First-principles data

bare AlN(10-10), ordered monolayer of the thiol C10H5F17S (R-SH → RS* + H*, R = 1H,1H,2H,2H-perfluorodecyl, H* on a surface anion), 3.24 molecules per nm², 1 per cell | rev-vdW-DF2 (remark: this kind of calculation missed its lab check; such tilts were far too large) | tilt angle of the tails relative to the surface normal: 38 °
isolated Ta adatom on strained Rh(111) (in-plane ε_xx = ε_yy = −1.5%) | transition-state theory on r2SCAN+rVV10 with PBEsol's prefactor (remark: not checked against measurements; the slab's magnetism may be an artefact) | per-path rate constant for hopping in the lowest-barrier direction at 25 °C: 600000 s⁻¹ | per-path rate constant for hopping in the lowest-barrier direction at 100 °C: 1.3e+07 s⁻¹ | per-path rate constant for hopping in the lowest-barrier direction at 250 °C: 4.1e+08 s⁻¹ | per-path rate constant for hopping in the lowest-barrier direction at 400 °C: 2.8e+09 s⁻¹
amorphous Ga2O3, Ga atom (bonded to 5 O; 3.43 Å from the defect) at interstitial H (charge -1; as H on metal; nearest metals Ga at 1.6 Å, Ga at 1.8 Å, Ga at 2.8 Å, Ga at 2.9 Å and Ga at 3.0 Å) | r²SCAN (remark: such values missed their lab check; a learned potential made the glass; usually not the lowest form at this charge) | ⁷¹Ga quadrupole coupling constant (C_Q): -15.4 MHz | asymmetry parameter η of the electric field gradient tensor: 0.71
the aqueous oxidation of the Si-Si bond of SiH2-Si on an edge of a ten-atom cage cut from silicon and capped with H, as on a (100) face (a cluster model of silicon) by H2O2 with HCl, 3 further explicit waters, etchant at 1 mol/L, its parts already together, one-step oxidation | PBE0-D3(BJ)/SMD//B3LYP-D4 (remark: this method missed its lab check) | free energy of the pre-reaction complex with respect to the isolated reactants at 25 °C: 29.0 kJ mol⁻¹ | free-energy barrier relative to infinitely separated reactants, 2 Si-O bonds form, Si-Si breaks, O-O breaks, 2 H transfers, 25 °C: 127.0 kJ mol⁻¹ | Gibbs free energy of the product complex relative to the separated reactants at 25 °C: -425.7 kJ mol⁻¹
H-terminated Ge(110) (one H per top Ge atom) with 6.6 H per nm² replaced by Br, 1.36 nm² slab cell | r2SCAN+rVV10 (remark: this method missed its lab check on level shifts) | vacuum-level shift ΔE_vac from the unmodified surface, with the slab-interior potential as reference: 1.31 eV
the gas-phase reaction Hf(CH3O)(MeCp)2(CH3) + cyclo[OSiH2OSiH2OSiH2] → Hf(OSiH2OSiH2OSiH2(cyclo[C(CH3)CHCHCHCH]))(CH3O)(MeCp)(CH3), second reactant: a molecular model of a siloxane ring of three Si; surface modeled: silica | transition-state theory with Eckart tunneling on r2SCAN-D4//ωB97X-D3(BJ) (remark: not checked against measurements; a far lower saddle may exist) | log10 of the bimolecular rate constant in cm³/(molecule·s) at 100 °C (high-pressure limit): -38.3 | log10 of the bimolecular rate constant in cm³/(molecule·s) at 200 °C (high-pressure limit): -33.6 | log10 of the bimolecular rate constant in cm³/(molecule·s) at 300 °C (high-pressure limit): -30.5 | log10 of the bimolecular rate constant in cm³/(molecule·s) at 400 °C (high-pressure limit): -28.3
In_6 cluster on the bare TiSi2(001) surface of the C54 phase, most favorable adsorption geometry found, cluster unreacted with the surface | GGA-PBEsol (remark: the same calculation in r2SCAN+rVV10 missed its lab check; the thin slab distorts; the surface is metastable, as it has a lower form) | binding energy per atom relative to free atoms (positive = bound): 2.94 eV
Zn-doped antipolar orthorhombic Pbca Hf0.5Zr0.5O2 with 3.12% Zn on the cation sites and 1.56% charge-compensating O vacancies on the O sites, in-plane lattice fixed to the polar phase's (001) plane at +2% biaxial strain, most stable orientation of this phase, one Zr16Hf15ZnO63 special quasirandom structure | GGA-PBEsol (remark: not checked against measurements) | short lattice constant of the pseudocubic cell: 4.930 angstrom | b_pc (a_pc ≤ b_pc ≤ c_pc): 5.133 angstrom | maximum pseudocubic lattice parameter: 5.341 angstrom
Ga dangling bond (backed by two As and one O) with an added S near the Al2O3/cation-terminated In0.5Ga0.5As(001) interface, interface 1 (cation-terminated upper (001) face of In0.5Ga0.5As under Al2O3), 0.4 Å into In0.5Ga0.5As | HSE (remark: one site in one model; the site was built around H, so may be tight; a lower structure may be missing; the passivant also bonds to other atoms; not checked against measurements) | binding energy with respect to atomic S (positive = exothermic binding), q = +1 → +1: 3.39 eV | binding energy with respect to atomic S (positive = exothermic binding), q = 0 → 0: 3.35 eV | binding energy with respect to atomic S (positive = exothermic binding), q = -1 → -1: 4.44 eV | S binding energy E_b (free-atom reference, E_F at the In0.5Ga0.5As VBM, positive = bound): 3.39 eV | S binding energy relative to the gas-phase atom (positive when bound, E_F midway between the VBM and CBM of In0.5Ga0.5As): 3.39 eV | S binding energy E_b (free-atom reference, positive if bound, E_F at the In0.5Ga0.5As CBM): 3.69 eV
the gas-phase protolysis W(CH3O)Cl4 + CH3OH → W(CH3O)2Cl3 + HCl | r2SCAN-D4//ωB97X-D3(BJ) (remark: the same calculation in ωB97M-V missed its lab check on transition metals' reaction enthalpies; strong spin-orbit coupling is left out) | 298 K reaction enthalpy: -27.3 kJ mol⁻¹
Ru(cod)(CO)3 adsorbed on Ru(0001) precovered with 1.3 cod per nm², 1.59 nm² cell, cod: 1,5-cyclooctadiene | RPBE//rev-vdW-DF2 (remark: the same calculation in rev-vdW-DF2 missed its lab check on clean surfaces; an adsorbed state may be short-lived; a ligand is bound by another atom than usual) | ΔΔE_ads vs. clean surface (positive = weaker binding): 0.33 eV
polar orthorhombic (Pca21) Hf0.5Zr0.5O2 with La on 3.12% of the cation sites, Gd on 3.12% of the cation sites and compensating vacancies on 1.56% of the O sites, stress-free, one quasi-random Hf15Zr15LaGdO63 cell, uniform polarization reversal with oxygen crossing the cation planes, through Pbcm | LDA (remark: not checked against measurements) | ferroelectric switching barrier: 138.5 meV per formula unit | relative energy of the reversed state (initial state = 0, dopants not redistributed): -2.8 meV per formula unit | spontaneous polarisation along c, taken as half the switched charge: 65.6 μC cm⁻²
wurtzite-type AlN containing Zr at 6.25% of cation sites and charge-balancing cation vacancies at 2.08% of cation sites, uniform switching path through layered-hexagonal, (0001) film, ε_biax = +2%, one quasirandom Al44Zr3N48 cell | r²SCAN (remark: not checked against measurements) | ferroelectric switching barrier: 209.3 meV per formula unit | relative energy of the reversed state (initial state = 0, dopants not redistributed): 0.1 meV per formula unit | spontaneous polarisation along c, taken as half the switched charge: 115.6 μC cm⁻²
monoclinic ZrO2 [P21/c], Ag on Zr's site, charge +1, atom: O with 3 Zr at 2.07 to 2.14 Å, 2.8 Å from the defect | HSE06 ΔSCF on r2SCAN geometries (remark: such values missed their lab check; metastable, as the same atoms form a lower defect; the ground state's spin is unsure) | O 1s binding energy shift with respect to the corresponding site in the pristine bulk: -0.49 eV | ΔE_B(O 1s) relative to the perfect-crystal O site average: -0.24 eV
amorphous InGaZnO4, O atom (bonded to 2 In and 1 Zn; 2.83 Å from the defect) at an O vacancy holding one H (charge -1; as H on metal; the missing O was bonded to 2 In, 1 Ga and 1 Zn; nearest metals In at 1.8 Å, Zn at 1.9 Å, Ga at 2.3 Å, In at 2.6 Å and Zn at 3.0 Å) | r²SCAN (remark: not checked against measurements; a learned potential made the glass; it may ionize in a larger cell; metals trap two of the electrons, and in HSE06 such forms are almost never as stable as charge +1; without the cell's charged background, about 0.2 eV higher per unit of positive charge; with the core hole its sign may differ) | initial-state oxygen 1s core-electron binding energy minus its mean value in the film without defects: -0.84 eV | initial-state O 1s core-level binding energy shift relative to the same atom in the defect-free structure: -0.20 eV
MgZn7Se8 [F-43m], Ge on Mg's site, an ordered alloy | r2SCAN with HSE06 band edges | zero-phonon line for electron capture in charge state +2: 1.34 eV | lattice relaxation energy for electron capture by the +2 charge state: 0.53 eV | mean phonon energy ħω for electron capture at q = +2: 24 meV | HR factor S, lower limit (e⁻ capture, charge state +2): 22.1 | classical energy barrier to non-radiative electron capture by the defect in charge state +2: 0.32 eV | photoluminescence linewidth at 300 K for recombination of a conduction-band electron with the defect in charge state +2: 0.40 eV
amorphous Ga-Zn oxide (Ga:Zn = 1:5), O atom (neighbours Zn at 1.95 Å (which has 4 O), Zn at 1.97 Å (4 O), Zn at 2.01 Å (4 O), Ga at 2.05 Å (3 O); 2.4 Å from the defect) at an O vacancy holding one H (charge -1; as H on metal; the missing O was bonded to 2 Ga and 1 Zn; nearest metals Ga at 1.4 Å, Ga at 1.6 Å, Zn at 1.7 Å, Zn at 3.2 Å and Zn at 3.3 Å) | LAK on r2SCAN geometries (remark: such values missed their lab check; a learned potential made the glass; it may ionize in a larger cell; metals trap two of the electrons, and in HSE06 such forms are almost never as stable as charge +1) | ¹⁷O quadrupolar coupling constant C_Q: -2.44 MHz | asymmetry parameter η of the electric field gradient tensor: 0.41
W2C (ditungsten carbide) [P-31m, #162], interstitial Cd diffusion | RPBE on r2SCAN geometries (remark: not checked against measurements) | barrier to migration parallel to the (001) plane: 1.17 eV | barrier to long-range 3D migration: 2.88 eV | highest saddle-point energy along the Cd diffusion path relative to bulk Cd: 8.51 eV
Cl interstitial in amorphous Ga-Zn-O (Ga:Zn = 5:1), site where it relaxes to chloride at q = -1, with Cl–Zn bonds of 2.24 and 2.45 Å, Fermi level at the CBM, referenced to ½Cl2 | HSE (remark: a learned potential made the glass; not checked against measurements; one site in one model; includes a lasting rearrangement of the glass) | formation energy of the defect in the -1 charge state: -1.16 eV
initially bare amorphous HfO2, then modified (added HBr: 7.5 per nm²), recoil ejection of HfBr3 from the surface, kick along the outward normal to the group HfBr3 as a whole, which has 2 Hf-Br and 1 Hf-O bonds to the surface and whose Hf lies 1.29 Å below the highest atom, 1.19 nm² cell at 0 K | r2SCAN molecular dynamics (remark: not checked against measurements; may be off, as the trajectory didn't conserve energy well; a learned potential made the glass) | estimated residual outward kinetic energy of HfBr3(OH) after escape, for a recoil energy of 3.584 eV: 0.46 eV
bare TiN(100) surface, surface Ti atom (bonded to 5 N and H, and to C of the adsorbate; 0.1 Å below the adsorbate-free surface's top heavy atom) beside the adsorbed product of the step AlMe2* → AlMe* + Me* (earlier: AlMe3 monomer dissociates at its bond to Me), adsorbate coverage of 0.86 per nm² | r2SCAN ΔSCF on r2SCAN+rVV10 geometries (remark: its lab check passed, but had no case like this; the program warned about the relaxation's electronic state; its calibration, in a metal, may not carry over; the product may have lower forms) | Ti 2p3/2 core-level binding energy relative to E_F (calibrated against one experimental peak): 454.93 eV
Si(100)-(2×1), with one H on each dimer atom, reaction Si-H* + Sn(iPr)(NMe2)3 → Si-Sn(iPr)(NMe2)2* + HNMe2 (ligand exchange on a hydrogen-ended surface), 1.18 nm² cell | transition-state theory on HSE06-D3(BJ)//r2SCAN+rVV10 with a ωB97M-V cluster correction (remark: not checked against measurements) | log10 k for the surface reaction of the adsorbed reactant (k in s⁻¹, 100 °C): 4.9 | log10 k for the surface reaction of the adsorbed reactant (k in s⁻¹, 200 °C): 6.5 | log10 k for the surface reaction of the adsorbed reactant (k in s⁻¹, 300 °C): 7.6 | log10 k for the surface reaction of the adsorbed reactant (k in s⁻¹, 400 °C): 8.4
amorphous mixed oxide of indium, gallium and zinc in the atomic proportions 5:1:3, Ga atom (bonded to 4 O; 3.20 Å from the defect) at interstitial H (charge +1; as a hydroxyl; nearest metals Ga at 2.3 Å, In at 2.5 Å, Ga at 2.8 Å, In at 2.9 Å and Zn at 3.0 Å) | r²SCAN (remark: such values missed their lab check; a learned potential made the glass; includes a lasting rearrangement of the glass) | ⁷¹Ga quadrupole coupling constant (C_Q): 20.7 MHz | asymmetry parameter η of the electric field gradient tensor: 0.36
C [Fd-3m], interstitial Mo, in the lowest form on its migration path | HSE (remark: the same calculation in r2SCAN missed its lab check) | minimum principal component of the elastic dipole tensor for q = 0 (positive = expansive): 39.1 eV | intermediate principal elastic dipole component, charge 0 (sign convention: positive = expansive): 56.7 eV | largest principal value of the elastic dipole tensor in charge state 0 (positive for lattice expansion): 101.0 eV
amorphous mixed oxide of indium, gallium and zinc in the atomic proportions 3:1:2, O atom (bonded to 2 In and 2 Zn; 2.72 Å from the defect) at an O vacancy with one H 3.6 Å away (charge -1; as H on metal; the missing O was bonded to 3 In and 1 Ga; the metals nearest to the vacant site are Zn at 1.5 Å, Ga at 1.6 Å, In at 2.5 Å, Zn at 2.8 Å and Zn at 3.5 Å) | r²SCAN (remark: not checked against measurements; a learned potential made the glass; it may ionize in a larger cell; metals trap two of the electrons, and in HSE06 such forms are almost never as stable as charge +1; without the cell's charged background, about 0.2 eV higher per unit of positive charge; with the core hole its sign may differ) | initial-state oxygen 1s core-electron binding energy minus its mean value in the film without defects: -0.54 eV | initial-state O 1s core-level binding energy shift relative to the same atom in the defect-free structure: -0.07 eV
reaction Ni(acac)2(g) + 5 AlH(CH3)2(g) → NiAl3(s) + 2 Al(acac)(CH3)2(g) + 5/2 H2(g) + 6 CH3(g), acac: acetylacetonate | ωB97M(2) with measured sublimation enthalpies and rev-vdW-DF2's formation energy of the solid (remark: the same calculation in ωB97M-V missed its lab check) | reaction enthalpy at 298 K: 2.67 eV
amorphous Ga-Zn oxide (Ga:Zn = 1:1), Zn atom (bonded to 5 O at 1.86 to 2.26 Å), defect-free, quenched sample 8 | HSE06 on r2SCAN geometries (remark: such values missed their lab check; a learned potential made the glass; the sign means little, as η is near 1) | nuclear quadrupole coupling constant C_Q of ⁶⁷Zn: 25.8 MHz
amorphous In-Zn mixed oxide with a molar In-to-Zn ratio of 1:1, In atom (bonded to 5 O at 2.08 to 2.25 Å), pristine, quenched model 5 | HSE06 on r2SCAN geometries (remark: such values missed their lab check, which had only other elements; a learned potential made the glass) | ¹¹⁵In quadrupolar coupling constant C_Q: -261 MHz
hydroxylated rutile-SnO2(110) carrying 4.7 terminal OH nm⁻² and 4.7 bridging OH nm⁻², reaction OH* + HCOOH → O2CH* + H2O (surface group's replacement), in-plane supercell area 1.29 nm² | r2SCAN+rVV10 (remark: sensitive to the slab's thickness) | R(H-O) in the transition-state geometry, new bond: 1.10 angstrom | R(Sn-O) in the transition-state geometry, new bond: 2.55 angstrom | TS bond length of the O–H bond that is cleaved: 1.35 angstrom | TS bond length of the Sn–O bond that is cleaved: 2.30 angstrom | lower bound on ν_imag at the transition state: 183 1/cm
loss of one H atom from adsorbed CH2CCH to the Hf/N-terminated HfN(100) surface, leaving CHCCH* and H* | optB88-vdW//rev-vdW-DF2 (remark: not checked against measurements) | reaction energy with each species adsorbed separately: 0.11 eV
NiSi2 (nickel disilicide) [Fm-3m, #225], neutral Ni vacancy | r²SCAN (remark: not checked against measurements) | formation energy referenced to bulk Ni: 2.50 eV
HF attack on an AlF2(H2O)-NHAl(OH)2(H2O) cluster representing AlN with Al–N bond rupture in aqueous medium, plus 3 explicit H2O, etchant conc. 1 M, route beginning with attachment of the incoming group to the metal | ωB97M-V/C-PCM//B3LYP-D4 (remark: this method missed its lab check; includes the metal's uptake of water; the metal may hold too few waters; forms with a further bridge, which can be much lower, were left out) | free energy of the pre-reaction complex with respect to the isolated reactants at 25 °C: -23.3 kJ mol⁻¹ | Gibbs free energy of the first transition state (Al-F bond formation) relative to the separated reactants at 25 °C: 0.2 kJ mol⁻¹ | ΔG(INT) relative to isolated reactants (bond unbroken, new metal-bound group other than H₂O, T = 25 °C): -48.3 kJ mol⁻¹ | G_rel of transition state 2 (H transfer and Al–N bond rupture, 25 °C, zero at the isolated reactants): -8.9 kJ mol⁻¹ | Gibbs free energy of the product complex relative to the separated reactants at 25 °C: -113.4 kJ mol⁻¹